Simulation summary

monoclinic Zr₂PSe₂ (C2/m) | LDA | DOS within ~0.4 eV of EF: 0.336 states/eV per atom
tetragonal Ti-Mo-Ni compound Ti₃MoNi₂ (P4/mmm) | HSE06 | DOS within ~0.4 eV of EF: 0.732 states/eV per atom
orthorhombic Ta-W-Nb-Ni compound Ta₃W₆NbNi₂ (Immm), on the lattice of Ta3W6NbMo2 | rVV10 | DOS within ~0.4 eV of EF: 0.881 states/eV per atom
orthorhombic V-Cr-W compound VCrW (Fmm2) | PBEsol | DOS within ~0.4 eV of EF: 0.575 states/eV per atom | highest Γ-point phonon frequency of the simulation cell: 338.7 cm⁻¹ | V₂W–Cr₂W mixing energy (I4/mmm endmembers as reference): -71.55 meV atom⁻¹